Calculated properties

Within r²SCAN+rVV10, MgSb2Se4 in Cmc2_1 is found to have a m_e* (DOS) of 1.1 m0, a conduction band effective density of states N_c at 300 K of 3e+19 cm^-3, an energy distance from the lowest conduction band to the next of 0.00 eV, a hole effective mass m_h* of 1.0 m0, a density of states effective mass of holes of 1.4 m0 and a N_v at 300 K of 4.4e+19 cm^-3. Within DFT (r2SCAN), Sm3CuGeS7 in P63 is found to have a m_e* (DOS) of 1.2 m0, a conduction band effective density of states N_c at 300 K of 3.3e+19 cm^-3, an energy distance from the lowest conduction band to the next of 0.37 eV, a hole effective mass m_h* of 1.4 m0, a density of states effective mass of holes of 2.4 m0 and a N_v at 300 K of 9.1e+19 cm^-3. Within DFT (r2SCAN), HgSbF6 in P42/mcm is found to have a m_e* (DOS) of 1.3 m0, a conduction band effective density of states N_c at 300 K of 3.9e+19 cm^-3, an energy offset of the next same-spin conduction band of 0.00 eV, a hole effective mass m_h* of 3.8 m0, a density of states effective mass of holes of 4.0 m0 and a N_v at 300 K of 2e+20 cm^-3. Li2YNpTe4 in P2/m was studied in r²SCAN+rVV10, where its m_e* (DOS) equals 0.93 m0, its conduction band effective density of states N_c at 300 K equals 2.2e+19 cm^-3, its energy offset of the next same-spin conduction band equals 0.01 eV, its hole effective mass m_h* equals 0.61 m0, its density of states effective mass of holes equals 1.6 m0 and its N_v at 300 K equals 5.1e+19 cm^-3. CuAlTeSe in I2_12_12_1 was studied in DFT (r2SCAN), where its m_e* (DOS) equals 0.18 m0, its conduction band effective density of states N_c at 300 K equals 2e+18 cm^-3, its energy distance from the lowest conduction band to the next equals 1.15 eV, its hole effective mass m_h* equals 0.80 m0, its density of states effective mass of holes equals 1.4 m0 and its N_v at 300 K equals 4.3e+19 cm^-3. Rb2UI4Cl2 in C2/m was studied in r²SCAN+U, where its m_e* (DOS) equals 10 m0, its conduction band effective density of states N_c at 300 K equals 7.9e+20 cm^-3, its energy offset of the next same-spin conduction band equals 0.00 eV, its energy separation to the opposite-spin conduction band minimum equals 0.96 eV, its hole effective mass m_h* equals 1.6 m0 and its density of states effective mass of holes equals 0.99 m0. Within r²SCAN+U+rVV10, MnI2·2H2O in C2/m is found to have a m_e* (DOS) of 2.7 m0, a conduction band effective density of states N_c at 300 K of 1.1e+20 cm^-3, an energy offset of the next same-spin conduction band of 0.11 eV, a hole effective mass m_h* of 1.3 m0, a density of states effective mass of holes of 3.6 m0 and a N_v at 300 K of 1.7e+20 cm^-3. TiOF in Pmmn was studied in r²SCAN+U+rVV10, where its m_e* (DOS) equals 3.6 m0, its conduction band effective density of states N_c at 300 K equals 1.7e+20 cm^-3, its energy offset of the next same-spin conduction band equals 0.66 eV, its hole effective mass m_h* equals 10 m0, its density of states effective mass of holes equals 18 m0 and its N_v at 300 K equals 2e+21 cm^-3. RbNa2As in Pmmn was studied in r²SCAN+rVV10, where its m_e* (DOS) equals 0.12 m0, its conduction band effective density of states N_c at 300 K equals 1.1e+18 cm^-3, its energy distance from the lowest conduction band to the next equals 0.92 eV, its hole effective mass m_h* equals 1.2 m0, its density of states effective mass of holes equals 3.0 m0 and its N_v at 300 K equals 1.3e+20 cm^-3. C8H9BF5NS in P-1 was studied in r²SCAN+rVV10, where its m_e* (DOS) equals 1.3 m0, its conduction band effective density of states N_c at 300 K equals 3.7e+19 cm^-3, its energy distance from the lowest conduction band to the next equals 0.23 eV, its hole effective mass m_h* equals 8.9 m0, its density of states effective mass of holes equals 9.0 m0 and its N_v at 300 K equals 6.8e+20 cm^-3. Rb2PtF4 in P4/mmm was studied in DFT (r2SCAN), where its m_e* (DOS) equals 5.2 m0, its conduction band effective density of states N_c at 300 K equals 3e+20 cm^-3, its energy distance from the lowest conduction band to the next equals 2.19 eV, its hole effective mass m_h* equals 1.2 m0, its density of states effective mass of holes equals 9.1 m0 and its N_v at 300 K equals 6.8e+20 cm^-3. TlInS2 in R-3m was studied in DFT (r2SCAN), where its m_e* (DOS) equals 0.60 m0, its conduction band effective density of states N_c at 300 K equals 1.2e+19 cm^-3, its energy distance from the lowest conduction band to the next equals 1.33 eV, its hole effective mass m_h* equals 0.39 m0, its density of states effective mass of holes equals 0.95 m0 and its N_v at 300 K equals 2.3e+19 cm^-3. BaScHS2 in P4/mmm was studied in DFT (r2SCAN), where its m_e* (DOS) equals 1.1 m0, its conduction band effective density of states N_c at 300 K equals 3.1e+19 cm^-3, its energy distance from the lowest conduction band to the next equals 0.91 eV, its hole effective mass m_h* equals 0.58 m0, its density of states effective mass of holes equals 0.79 m0 and its N_v at 300 K equals 1.8e+19 cm^-3. Within r²SCAN+rVV10, Tl2CeUS4 in P2/m is found to have a m_e* (DOS) of 3.5 m0, a conduction band effective density of states N_c at 300 K of 1.6e+20 cm^-3, an energy offset of the next same-spin conduction band of 0.01 eV, a hole effective mass m_h* of 7.7 m0, a density of states effective mass of holes of 10 m0 and a N_v at 300 K of 8e+20 cm^-3. Within DFT (r2SCAN), Ce2ThO6 in Immm is found to have a m_e* (DOS) of 16 m0, a conduction band effective density of states N_c at 300 K of 1.6e+21 cm^-3, an energy distance from the lowest conduction band to the next of 0.00 eV, a hole effective mass m_h* of 1.6 m0, a density of states effective mass of holes of 4.8 m0 and a N_v at 300 K of 2.6e+20 cm^-3. C2H7NO3S in P2_1/c was studied in r²SCAN+rVV10, where its m_e* (DOS) equals 1.2 m0, its conduction band effective density of states N_c at 300 K equals 3.4e+19 cm^-3, its energy distance from the lowest conduction band to the next equals 0.18 eV, its hole effective mass m_h* equals 17 m0, its density of states effective mass of holes equals 20 m0 and its N_v at 300 K equals 2.2e+21 cm^-3. Within DFT (r2SCAN), NaAlF4 in P21/c is found to have a m_e* (DOS) of 0.57 m0, a conduction band effective density of states N_c at 300 K of 1.1e+19 cm^-3, an energy distance from the lowest conduction band to the next of 4.35 eV, a hole effective mass m_h* of 4.4 m0, a density of states effective mass of holes of 6.4 m0 and a N_v at 300 K of 4e+20 cm^-3. Na2Pd(SeO3)2 in C2/m was studied in DFT (r2SCAN), where its m_e* (DOS) equals 5.0 m0, its conduction band effective density of states N_c at 300 K equals 2.8e+20 cm^-3, its energy distance from the lowest conduction band to the next equals 1.97 eV, its hole effective mass m_h* equals 9.9 m0, its density of states effective mass of holes equals 20 m0 and its N_v at 300 K equals 2.2e+21 cm^-3. Within r²SCAN+rVV10, InGeBr3 in Cmcm is found to have a m_e* (DOS) of 0.50 m0, a conduction band effective density of states N_c at 300 K of 9e+18 cm^-3, an energy distance from the lowest conduction band to the next of 0.32 eV, a hole effective mass m_h* of 0.65 m0, a density of states effective mass of holes of 1.4 m0 and a N_v at 300 K of 4e+19 cm^-3. Within r²SCAN+rVV10, BaCeP2 in R-3m is found to have a m_e* (DOS) of 20 m0, a conduction band effective density of states N_c at 300 K of 2.3e+21 cm^-3, an energy distance from the lowest conduction band to the next of 0.02 eV, a hole effective mass m_h* of 1.2 m0, a density of states effective mass of holes of 3.1 m0 and a N_v at 300 K of 1.4e+20 cm^-3. KCu2TiCl8 in P-1 was studied in r²SCAN+U+rVV10, where its m_e* (DOS) equals 4.3 m0, its conduction band effective density of states N_c at 300 K equals 2.3e+20 cm^-3, its energy offset of the next same-spin conduction band equals 0.84 eV, its hole effective mass m_h* equals 5.1 m0, its density of states effective mass of holes equals 4.7 m0 and its N_v at 300 K equals 2.5e+20 cm^-3. Within r²SCAN+rVV10, C15H12O7 in P-1 is found to have a m_e* (DOS) of 4.6 m0, a conduction band effective density of states N_c at 300 K of 2.5e+20 cm^-3, an energy distance from the lowest conduction band to the next of 0.13 eV, a hole effective mass m_h* of 46 m0, a density of states effective mass of holes of 14 m0 and a N_v at 300 K of 1.4e+21 cm^-3. KCmS4 in P4/nbm was studied in DFT (r2SCAN), where its m_e* (DOS) equals 3.4 m0, its conduction band effective density of states N_c at 300 K equals 1.6e+20 cm^-3, its energy offset of the next same-spin conduction band equals 0.18 eV, its hole effective mass m_h* equals 0.66 m0, its density of states effective mass of holes equals 1.4 m0 and its N_v at 300 K equals 4.1e+19 cm^-3. Within DFT (r2SCAN), MgZn2O3 in P-3m1 is found to have a m_e* (DOS) of 0.27 m0, a conduction band effective density of states N_c at 300 K of 3.6e+18 cm^-3, an energy distance from the lowest conduction band to the next of 3.48 eV, a hole effective mass m_h* of 2.0 m0, a density of states effective mass of holes of 4.5 m0 and a N_v at 300 K of 2.4e+20 cm^-3.